First-principles data

r2SCAN+rVV10 run on cubic InP(110)/cubic BAs(110) junction finished: work of separation = 1.43 J/m², shortest distance across = 1.95 Å, interface dipole = -0.74 eV
r2SCAN+rVV10 run on F-43m GaSb(100) on Fm-3m LiI(100) finished: work of separation = 0.42 J/m², shortest distance across = 2.99 Å, interface dipole = 0.39 eV
r2SCAN+rVV10 with HSE06 band edges run on 2D heterostructure PtSTe/PtTe2 (remark: this method failed a lab check: barrier for holes) finished: hole barrier from the lower sheet into the upper = 0.507 eV
r2SCAN+rVV10 with HSE06 band edges run on zinc-blende ZnTe(110)/cubic HfO2(110) stack finished: valence offset (film less substrate) = 2.69 eV, conduction offset (film less substrate) = -0.71 eV